uncovered (110) face of tungsten, surface W atom (bonded to 10 W, and to 2 C and Pt of the adsorbate; 0.1 Å above the adsorbate-free surface's top heavy atom) beside intact adsorbed Pt(MeCp)Me3, areal coverage of 0.88 per square nanometer by r2SCAN on r2SCAN+rVV10 geometries (remark: partly dissociated, with a bond stretched by over 18%; at best metastable, as a reacted form is lower) -> ground-state q_Bader(W) 0.43 e, Bader charge on core-ionised W, counting the hole's positive charge -0.15 e